At the SCAN level, a neutral W interstitial (W_i) in Se1 Te3 W2 [P3m1] (relative to the pure elements, supercell of 24 atoms) (remark: doubtful: it includes the strain energy of another functional's geometry) shows a ΔE_f of 4.20 eV.
At the r2SCAN level, a neutral Ga vacancy (next to 2 As and 2 Sb) in InGa3Sb3As [Amm2] (32-atom cell, from the pure elements) shows a ΔE_f of 2.26 eV.
At the r²SCAN+rVV10 level, a neutral Sn interstitial (Sn_i) in Ge1 Si2 Sn1 [Pmm2] (relative to the pure elements, supercell of 32 atoms) (remark: doubtful: it includes the strain energy of another functional's geometry) shows a ΔE_f of 4.01 eV.
At the PET-MAD-S 1.6 (machine-learned potential) level, neutral Pb on the Se site (Pb_Se) in a sheet of Pb1 S1 Se1 Sn1 (relative to the pure elements, supercell of 36 atoms) shows a ΔE_f of 2.86 eV.
At the PBEsol level, a neutral S interstitial (S_i) in Cd2 S1 Se1 [P3m1] (relative to the pure elements, supercell of 36 atoms) shows a ΔE_f of 1.19 eV.
At the vdW-DF level, a neutral H interstitial (H_i) in 1T-hafnium diselenide (biaxially strained by +0.8% in the (0001) plane, supercell of 27 atoms, hafnium-rich) (remark: doubtful: it includes the strain energy of another functional's geometry) shows a ΔE_f of 1.35 eV.
According to MACE-MPA-0 (machine-learned potential), a neutral Ni-on-Pd antisite in Fe5CoPd2Ni2 [P2/m] (30-atom cell, from the pure elements) has a ΔE_f of 0.04 eV.
According to LDA, a neutral vacancy on the Se sublattice (V_Se) (site 1 of 3) in Hf2 Se6 Zr1 [P-3m1] (relative to the pure elements, supercell of 36 atoms) (remark: doubtful: it includes the strain energy of another functional's geometry) has a ΔE_f of 4.11 eV.
According to LDA, a neutral O interstitial (O_i) in Hf1 O6 Pb2 Ti1 [Pmm2] (relative to the pure elements, supercell of 30 atoms) has a ΔE_f of 0.36 eV.
At the LDA level, a neutral O interstitial (O_i) in α-silicon nitride (supercell size: 28 atoms, chemical potential limit: N-rich) (remark: doubtful: it includes the strain energy of another functional's geometry) shows a ΔE_f of 0.65 eV.
At the r2SCAN level, a neutral vacancy on the Ga sublattice (V_Ga) (5-fold site) in Ga3 K2 [I4/mmm] (supercell size: 30 atoms, chemical potential limit: K-rich) shows a ΔE_f of 1.04 eV.
According to PBE, neutral Ni on the Si site (Ni_Si) (next to 2 Co, 4 Si and 2 Ti) in Co1 Ni1 Si8 Ti2 [Cmmm] (relative to the pure elements, supercell of 24 atoms) has a ΔE_f of 0.82 eV.
According to PBEsol, a neutral O vacancy (site 2 of 3) in Sn3GeO8 [Cmmm] (24-atom cell, from the pure elements) has a ΔE_f of 3.76 eV.
At the r2SCAN level, a neutral Cu interstitial (Cu_i) in copper (relative to the pure elements, supercell of 27 atoms) (remark: doubtful: it includes the strain energy of another functional's geometry) shows a ΔE_f of 3.86 eV.
According to r2SCAN, a neutral O vacancy (next to 2 Zr) in Pb2ZrTiO6 [Pm] (30-atom cell, from the pure elements) has a ΔE_f of 5.63 eV.
At the PET-OMat-S (machine-learned potential) level, a neutral vacancy on the Si sublattice (V_Si) (site 2 of 5) in Ge1 Mo1 Si5 W2 [I4mm] (relative to the pure elements, supercell of 36 atoms) shows a ΔE_f of 1.56 eV.
According to LDA, a neutral Si vacancy in wurtzite SiGe [P63mc] (36-atom cell, Ge-rich) (remark: doubtful: it includes the strain energy of another functional's geometry) has a ΔE_f of 2.84 eV.
At the PBEsol level, neutral Mg on the Sr site (Mg_Sr) in Bi2 Mg2 Sr1 [P-3m1] (relative to the pure elements, supercell of 30 atoms) shows a ΔE_f of 2.16 eV.
At the PBEsol level, a neutral Li interstitial (Li_i) in chalcopyrite zinc silicon arsenide (relative to the pure elements, supercell of 32 atoms) shows a ΔE_f of 0.41 eV.
At the PBE level, a neutral vacancy on the B sublattice (V_B) in a sheet of boron nitride (supercell size: 32 atoms, chemical potential limit: N-rich) shows a ΔE_f of 7.44 eV.
At the PBEsol level, a neutral vacancy on the Mg sublattice (V_Mg) in Cu1 Mg1 P1 [Pnma] (relative to the pure elements, supercell of 24 atoms) shows a ΔE_f of 1.63 eV.
According to PBE, a neutral vacancy on the F sublattice (V_F) in fluorite cadmium fluoride (supercell size: 24 atoms, chemical potential limit: Cd-rich) (remark: doubtful) has a ΔE_f of 0.56 eV.
At the PBE level, a neutral O interstitial (O_i) in C1 In2 O1 [R3m] (relative to the pure elements, supercell of 28 atoms) shows a ΔE_f of -1.19 eV.
According to LDA, neutral Sb on the B site (Sb_B) in B1 Ga1 Sb2 [R3m] (relative to the pure elements, supercell of 28 atoms) (remark: doubtful: it includes the strain energy of another functional's geometry) has a ΔE_f of -0.08 eV.